Computed values

compound	symmetry	functional	result
BaLaSb₂Se₆	P2₁/c	DFT-HSE06	computed band gap 1.08 eV
K₅NaO₂Br₂	Amm2	r²SCAN+rVV10	field gradient Vzz (Na) -5.79 ×10²¹ V/m²; field gradient's asymmetry (Na) 0.05; quadrupole coupling size (Na) 14.6 MHz; highest NQR line (Na) 7.28 MHz; field gradient Vzz (O) 1.35 ×10²¹ V/m²; field gradient's asymmetry (O) 0.07
C₁₀H₁₈CoN₂O₈	P2₁/c	r²SCAN+rVV10	other spins edge below the valence band top 0.25 eV; other spins edge above the conduction band bottom 1.02 eV
Sr8Rh5	Pm-3m	DFT-r2SCAN	interband ε2 (0.5 eV) 23; interband ε2 (0.75 eV) 17; interband ε2 (1 eV) 13; interband ε2 (1.25 eV) 18; interband ε2 (1.5 eV) 25; interband ε2 (2 eV) 11